AgIrAsO6 (P-31c) was studied in r2SCAN, where its maximum spin moment within an atomic sphere equals 0.72 μ_B.
Y2ScAg (P4mm) was studied in r2SCAN, where its maximum spin moment within an atomic sphere equals 0.21 μ_B.
Within r2SCAN, SrN2 (I4/mmm) is found to have a maximum spin moment within an atomic sphere of 0.27 μ_B.
Ac2BiIrO8 (P-1) was studied in r2SCAN, where its maximum spin moment within an atomic sphere equals 0.81 μ_B.
Within r2SCAN, Fe3Pt4Zn (Pmmm) is found to have a maximum spin moment within an atomic sphere of 3.37 μ_B.
Within r2SCAN, HfCrSb4 (Cm) is found to have a maximum spin moment within an atomic sphere of 3.37 μ_B.
Within r2SCAN, Hf2FeAl3 (P63/mmc) is found to have a maximum spin moment within an atomic sphere of 2.42 μ_B and an E(best non-AM order) − E(best AM order) of -52 meV per magnetic atom.
Within r2SCAN, Ba2AgRuO6 (Pmmn) is found to have a maximum spin moment within an atomic sphere of 0.85 μ_B.
Gd2Ti2O5Te2 (I4/mmm) was studied in r²SCAN+rVV10, where its maximum spin moment within an atomic sphere equals 6.90 μ_B.
Within r²SCAN+U, MgCo3P8O24 (C2) is found to have a maximum spin moment within an atomic sphere of 2.64 μ_B.
YZrCo2 (Amm2) was studied in r2SCAN, where its maximum spin moment within an atomic sphere equals 1.24 μ_B.
Cu2O(AsO4) (Pc) was studied in r2SCAN, where its maximum spin moment within an atomic sphere equals 0.81 μ_B, its average spin splitting within 1 eV below the valence band maximum equals 0.019 eV, its mean spin-splitting energy over the first 1 eV of the unoccupied bands equals 0.009 eV and its E(best non-AM order) − E(best AM order) equals -13 meV per magnetic atom.